Q: What does r²SCAN+rVV10 give for the reaction Sr-O + HF → Sr-F + H-O of one molecule with one Sr-O bond in a-SrTiO₃ (at one 2.55 Å bond picked for a low transition state, with the attacked Sr bonded to 6 O, and the leaving O to 1 Ti and 3 Sr at angles of 93°, 100° and 143° to the bond, in the product) (remark: a learned potential made the glass; other bonds change too; the molecule falls apart with no barrier; the attacked bond doesn't fully break)?
A: The attacked-Sr Bader charge is 1.63 e, the Bader charge on the leaving O atom is -1.39 e, the AIM charge on the fluorine atom from the reactant molecule is -0.86 e and the Bader charge of the transferred hydrogen is 0.65 e.